First-principles data

According to r2SCAN, tetragonal Ba$_{2}$YCu$_{3}$O$_{6}$ has an average Bader charge of Ba of 1.53 e, an average Bader charge of Y of 2.23 e, an average Bader charge of Cu of 0.85 e and an average Bader charge of O of -1.31 e.

At the r2SCAN level, RhCu$_{5}$Au$_{2}$ (I4/mmm) shows an average Bader charge of Rh of -0.38 e, an average Bader charge of Cu of 0.20 e and an average Bader charge of Au of -0.31 e.

According to r2SCAN, BaTa$_{2}$As$_{2}$ (I4/mmm) has an average Bader charge of Ba of 1.32 e, an average Bader charge of Ta of 0.76 e and an average Bader charge of As of -1.42 e.

At the r2SCAN level, Ti$_{6}$NiSb$_{2}$ (P$\bar{6}$2m) shows an average Bader charge of Ti of 1.02 e, an average Bader charge of Ni of -2.39 e and an average Bader charge of Sb of -1.86 e.